Computed values

r2SCAN+rVV10 run on BOF (Cmc21) finished: ΔEf = -2.75 eV/atom [experiment: B3O3F3 (phase not stated): formation enthalpy = -2454 kJ/mol (298.15 K, solution calorimetry)]
r²SCAN run on KHTeO4 (C2/c, no. 15) finished: ΔEf = -1.35 eV/atom
HSE run on B2SbAs (I-42d) finished: ΔEf = 0.13 eV/atom
r²SCAN run on V3GaNiSe8 (R3m, no. 160) finished: ΔEf = -0.79 eV/atom
r2SCAN+U run on Mn7O12 (P-1, no. 2) finished: ΔEf = -1.91 eV/atom
r2SCAN+rVV10 run on Ge2Sb2Te5 (P3m1, no. 156) finished: ΔEf = -0.08 eV/atom [experiment: Ge2Sb2Te5 (layered tetradymite-like, P-3m1): formation enthalpy = -96.16 kJ/mol (298 K, silver-saturated, extrapolated from 455-505 K, EMF of galvanic cells)]
r²SCAN run on SnSbAs2 (R-3m, no. 166) finished: ΔEf = 0.03 eV/atom
GGA-PBE run on Mo2SbS2 (P21/m, no. 11) finished: ΔEf = -0.54 eV/atom
r²SCAN run on Ni2SrSi2 (I4/mmm, no. 139), spin-restricted finished: ΔEf = -0.56 eV/atom
r²SCAN run on MgO4 (I41/a, no. 88) finished: ΔEf = -0.78 eV/atom
r2SCAN+rVV10 run on K4Rb3Cs2As3 (P-3m1, no. 164) finished: ΔEf = -0.46 eV/atom
GGA-PBE run on PtCa2 (Pa-3, no. 205) finished: ΔEf = -0.71 eV/atom